Calculated properties

VASP (PBEsol with hybrid band edges) run on GaAs, doped with 10^19.7 cm⁻³ Be, grown at 800 °C with anion share 0.5 finished: log10 of the p-type carrier density in 1/cm³ = 19.70, solute supersaturation Δμ = -0.123 eV
HSE (33% exact exchange) defect energies in mass action run on crystal of GaSb grown at anion share 0.7 and a temperature of 400 °C, with zinc doping of 10^18.82 per cm³ finished: log10 of the p-type carrier density in 1/cm³ = 18.82, base-10 logarithm of the equilibrium solubility in cm⁻³ = 20.28, solute supersaturation Δμ = -0.525 eV
VASP (PBEsol) run on SnO, doped with 10^16 cm⁻³ Na, grown at 500 °C with anion share 0 finished: log10 of the p-type carrier density in 1/cm³ = 19.35, base-10 logarithm of the equilibrium solubility in cm⁻³ = 19.09, solute supersaturation Δμ = -0.501 eV
HSE (33% exact exchange) defect energies with PBEsol corrections in mass action run on InAs–GaAs alloy (47% GaAs) doped with Zn to 10^19.3 cm⁻³, grown at 600 °C, anion share 0.85 and a hydrogen partial pressure of 10^−1 bar, with a post-growth anneal at 400 °C finished: log10 of the p-type carrier density in 1/cm³ = 19.30, log10 of the number of compensating elementary charges per cm³ = 16.85
Our DFT code (r²SCAN) run on Ge:Ga (N_Ga = 10^19.85 cm⁻³, T_growth = 900 °C) finished: log10 of the p-type carrier density in 1/cm³ = 19.85, solute supersaturation Δμ = -0.778 eV
VASP (PBEsol with hybrid band edges) run on SnS–SnSe mixed crystal with 50% SnSe and Na impurities at a density of 10^19.6 cm⁻³ (growth conditions: 650 °C, anion share 1) finished: log10 of the p-type carrier density in 1/cm³ = 19.81, log10 of the number of compensating elementary charges per cm³ = 15.03, base-10 logarithm of the equilibrium solubility in cm⁻³ = 20.42, solute supersaturation Δμ = -0.315 eV
VASP (PBEsol with hybrid band edges) run on crystal of MoSe2 grown at anion share 0.7 and a temperature of 900 °C, with niobium doping of 10^20 per cm³ finished: log10 of the p-type carrier density in 1/cm³ = 19.07, acceptor transition level relative to the VBM = 0.147 eV, base-10 logarithm of the equilibrium solubility in cm⁻³ = 20.56, solute supersaturation Δμ = -0.414 eV
VASP (PBEsol with hybrid band edges) run on SnSe, doped with 10^16.3 cm⁻³ Na, grown at 550 °C with anion share 1 finished: log10 of the p-type carrier density in 1/cm³ = 19.20, base-10 logarithm of the equilibrium solubility in cm⁻³ = 20.16, solute supersaturation Δμ = -0.808 eV